First-principles data

r2SCAN run on Cs2NaNbOF5 in I4mm, +1% uniaxial strain along [110] finished: a = 6.334 Å, c-axis length = 8.706 Å, D_calc = 4.686 g/cm³, mean nearest-neighbour distance = 2.259 Å, shortest O–neighbor distance in the first coordination shell = 1.776 Å, largest O–ligand distance in the first coordination shell = 1.776 Å
r2SCAN run on NiCu4 in P4_2/m, at 12 GPa finished: a = 5.551 Å, c-axis length = 6.862 Å, D_calc = 9.828 g/cm³, mean nearest-neighbour distance = 2.446 Å, shortest Ni–neighbor distance in the first coordination shell = 2.444 Å, largest Ni–ligand distance in the first coordination shell = 2.484 Å
r2SCAN run on RbKNaSb in P-6m2 finished: a = 5.671 Å, c-axis length = 11.39 Å, D_calc = 2.819 g/cm³, mean nearest-neighbour distance = 3.498 Å
PBEsol run on Ba3ZrTi2O9 in P-3m1 finished: a = 5.710 Å, c-axis length = 7.003 Å, D_calc = 6.239 g/cm³, mean nearest-neighbour distance = 2.155 Å